At the ωB97M-V//r2SCAN+rVV10 level, the reaction Al(HCOO)2* + F* → Al vacancy + AlF(HCOO)2(g) at a top Al atom (originally bonded to 5 F) on α-AlF3(01-12) at its fivefold site (1.92 nm² cell) (remark: not checked against measurements; a state may be metastable) shows a desorption energy of the etching product of 6.34 eV.

According to rev-vdW-DF2//r2SCAN+rVV10, the reaction InH2* + F* → In vacancy + InH2F(g) at a top In atom (originally bonded to 3 O and 3 F) on bixbyite-structure In2O3(111) fluorinated to 3.4 F per nm² (cell area 1.78 nm²) (remark: not checked against measurements; a state may be metastable) has a desorption energy of the etching product of 3.12 eV.

At the rev-vdW-DF2//r2SCAN+rVV10 level, the reaction Hf(NMe3)* + 4 Cl* → Hf vacancy + HfCl4(NMe3)(g) at a top Hf atom (originally bonded to 4 O and 3 Cl) on surface-chlorinated monoclinic HfO2(-111) (Cl coverage: 9.2 atoms/nm²) (cell area 1.31 nm²) (remark: not checked against measurements; includes the strain of a crowded layer; may include a rearrangement of the surface) shows a desorption energy of the etching product of 1.49 eV.

According to RPBE//r2SCAN+rVV10, the reaction Al(py)2* + 3 F* → Al vacancy + AlF3(py)2(g) (py = pyridine) at a top Al atom (originally bonded to 2 O and 2 F) on amorphous Al2O3 surface with an F coverage of 7.2 nm⁻² (cell area 1.11 nm²) (remark: not checked against measurements; a state may be metastable; crowded by its periodic images; one patch of a glass that a learned potential made; the surface is metastable, as it has a lower form) has a desorption energy of the etching product of 0.57 eV.

At the r2SCAN+rVV10 level, the reaction Hf(hfac)2* + 2 F* → Hf vacancy + HfF2(hfac)2(g) at a top Hf atom (originally bonded to 6 F) on amorphous HfOF2 (1.39 nm² cell) (remark: not checked against measurements; a state may be metastable; crowded by its periodic images; one site of one small amorphous model) shows a desorption energy of the etching product of 3.03 eV.

At the HSE06-D3(BJ)//r2SCAN+rVV10 level, the reaction Ga(OiPr)2* + F* → Ga vacancy + GaF(OiPr)2(g) at a top Ga atom (originally bonded to 3 F and 2 O) on F-terminated β-Ga2O3(010) (11.6 F/nm²) (cell area 1.37 nm²) (remark: not checked against measurements; a state may be metastable; the surface is metastable, as it has a lower form) shows a desorption energy of the etching product of 5.31 eV.

According to rev-vdW-DF2//r2SCAN+rVV10, the reaction Co(Me2amd)* + Cl* → Co vacancy + CoCl(Me2amd)(g) (Me2amd = N,N'-dimethylacetamidinate) at a top Co atom (originally bonded to 5 Cl) on (10-14) CoCl2 surface (cell area 1.49 nm²) (remark: not checked against measurements; another spin state is close in energy; its electronic state is in doubt) has a desorption energy of the etching product of 2.08 eV.

According to r2SCAN+rVV10, the reaction Zr(NMe2)2* + 2 F* → ZrF2(NMe2)2(g) at the added Zr atom (originally bonded to 6 F) on β-ZrF4(100) bearing one additional ZrF4 unit (cell area 1.54 nm²) (remark: not checked against measurements; a state may be metastable) has a desorption energy of the etching product of 2.59 eV.

According to ωB97M-V//r2SCAN+rVV10, the reaction Hf(OiPr)* + 3 F* → Hf vacancy + HfF3(OiPr)(g) at a top Hf atom (originally bonded to 6 F) on (100) HfF4 surface (cell area 1.52 nm²) (remark: not checked against measurements) has a desorption energy of the etching product of 4.19 eV.

According to r2SCAN+rVV10, the reaction GaCl* + 2 F* → GaF2Cl(g) at the added Ga atom (originally bonded to 6 F) on GaF3(01-12) with one added GaF3 unit (cell area 2.01 nm²) (remark: not checked against measurements) has a desorption energy of the etching product of 2.89 eV.

According to ωB97M-V//r2SCAN+rVV10, the reaction ZrCl4* → ZrCl4(g) at the added Zr atom (originally bonded to 6 F) on β-ZrF4(100) bearing one additional ZrF4 unit (cell area 1.54 nm²) (remark: not checked against measurements; a state may be metastable) has a desorption energy of the etching product of 1.47 eV.

According to r2SCAN+rVV10, the reaction Sc(Me2amd)* + 2 F* → Sc vacancy + ScF2(Me2amd)(g) (Me2amd = N,N'-dimethylacetamidinate) at a top Sc atom (originally bonded to 5 F) on ScF3(100) slab at its fivefold-coordinated site (cell area 1.62 nm²) (remark: not checked against measurements; the vacancy's form may be peculiar to r2SCAN+rVV10) has a desorption energy of the etching product of 5.53 eV.

According to ωB97M-V//r2SCAN+rVV10, the reaction InI* + 2 F* → In vacancy + InF2I(g) at a top In atom (originally bonded to 6 F) on (01-12) InF3 surface (cell area 1.17 nm²) (remark: not checked against measurements) has a desorption energy of the etching product of 4.42 eV.

At the RPBE//r2SCAN+rVV10 level, the reaction Zn(dmae)2* + 2 H* (on O) → Zn vacancy holding 2 H + Zn(dmae)2(g) (dmae = 2-dimethylaminoethoxide) at a top Zn atom (originally bonded to 3 O) on bare wurtzite ZnO(10-10) (1.34 nm² cell) (remark: not checked against measurements; crowded by its periodic images) shows a desorption energy of the etching product of 1.49 eV.

At the r2SCAN+rVV10 level, the reaction Y(NH3)* + 3 F* → Y vacancy + YF3(NH3)(g) at a top Y atom (originally bonded to 8 F) on (010) YF3 surface (cell area 1.66 nm²) (remark: not checked against measurements) shows a desorption energy of the etching product of 6.35 eV.

According to RPBE//r2SCAN+rVV10, the reaction Sn(acac)4* + 4 H* (on O) → Sn vacancy holding 4 H + Sn(acac)4(g) at a top Sn atom (originally bonded to 5 O) on clean rutile SnO2(110) surface (cell area 1.29 nm²) (remark: not checked against measurements; a state may be metastable; crowded by its periodic images; sensitive to the slab's thickness) has a desorption energy of the etching product of -0.44 eV.

At the ωB97M-V//r2SCAN+rVV10 level, the reaction Zn(HCOO)2* → Zn vacancy + Zn(HCOO)2(g) at a top Zn atom (originally bonded to 5 F) on (110) ZnF2 surface (cell area 1.65 nm²) (remark: not checked against measurements; a state may be metastable) shows a desorption energy of the etching product of 4.12 eV.

At the RPBE//r2SCAN+rVV10 level, the reaction La(hfac)3* → La vacancy + La(hfac)3(g) at a top La atom (originally bonded to 8 Cl) on (10-10) LaCl3 surface (cell area 1.96 nm²) (remark: not checked against measurements; a state may be metastable) shows a desorption energy of the etching product of -1.02 eV.

At the rev-vdW-DF2//r2SCAN+rVV10 level, the reaction Ni(en)* + 2 Cl* → Ni vacancy + NiCl2(en)(g) (en = ethylenediamine) at a top Ni atom (originally bonded to 5 Cl) on NiCl2(10-14) (1.44 nm² cell) (remark: not checked against measurements) shows a desorption energy of the etching product of 2.85 eV.

At the rev-vdW-DF2//r2SCAN+rVV10 level, the reaction Rh(acac)* → Rh(acac)(g) at the added Rh atom (originally bonded to 3 Rh) on (111) surface of rhodium with one adatom (cell area 1.55 nm²) (remark: not checked against measurements; another spin state is close in energy; its electronic state is in doubt; r2SCAN+rVV10's magnetism here may be an artefact) shows a desorption energy of the etching product of 3.85 eV.

According to rev-vdW-DF2//r2SCAN+rVV10, the reaction Ba(acac)2* → Ba vacancy + Ba(acac)2(g) at a top Ba atom (originally bonded to 7 F) on (111) BaF2 surface (cell area 1.48 nm²) (remark: not checked against measurements) has a desorption energy of the etching product of 4.53 eV.

According to HSE06-D3(BJ)//r2SCAN+rVV10, the reaction Mg(PMe3)2* + 2 Cl* → Mg vacancy + MgCl2(PMe3)2(g) at a top Mg atom (originally bonded to 5 Cl) on (10-14) MgCl2 surface (cell area 1.56 nm²) (remark: not checked against measurements; a state may be metastable) has a desorption energy of the etching product of 2.82 eV.